Simulation summary

compound & symmetry & case & functional & remark & result \\
\hline
TlNiGaF6 & P312 & (11-20) surface, 5.2 Å film & DFT (r2SCAN) & - & surface energy 0.49 J/m² \\
CsInP$_{2}$Zn & C2/m, monoclinic & - & HISS+SOC & - & calculated direct gap E$_{g}$,dir 1.935 eV; reciprocal of the direction-averaged inverse hole effective mass 0.677 m₀ \\
AuNi$_{2}$Zr$_{2}$ & P4/mbm, tetragonal & substitutional titanium on the zirconium site (Ti$_\text{Zr}$), 1 in 12 & DFT (PBEsol) & - & substitution energy E$_{sub}$ 0.39 eV \\
Ta$_{2}$Zr & P6$_{3}$/mmc, hexagonal & substitutional hafnium on the tantalum site (Hf$_\text{Ta}$) (6-fold site), 1 in 24 & HISS & - & density of states N(E) averaged over approximately E$_{F}$ ± 0.4 eV 1.396 states/eV per atom \\
Ni$_{7}$Pt$_{5}$ & C2/m, monoclinic & (001) surface, 11.0 Å film & hybrid DFT (HSE06) & doubtful: the cells may be in different spin or electronic states, so their differences needn't come from the stated change & vacuum work function 4.84 eV \\
GaPd$_{5}$Y & P4/mmm, tetragonal & neutral gallium self-interstitial (Ga$_\text{i}$), 28-atom cell, from the pure elements & optB88-vdW & doubtful: it includes the strain energy of another functional's geometry & formation energy -1.40 eV \\
VFe4Ga3 & I4/mmm & Zn substituting for Ga (site 2 of 2), 1 in 15 & DFT (PBEsol) & - & density of states N(E) averaged over approximately E$_{F}$ ± 0.4 eV 0.926 states/eV per atom; spin polarisation near the Fermi level -36.18 %; total spin moment m$_{s}$ of the cell 6.369 μB; largest single-site spin moment (m$_{max}$) 0.626 μB \\
Bi$_{2}$F$_{8}$Fe & C2/m, monoclinic & (100) surface, 9.3 Å film & PBEsol+DMFT & - & largest long-lived d-shell local moment in the paramagnetic state 3.912 μB; max. instantaneous d moment 3.923 μB \\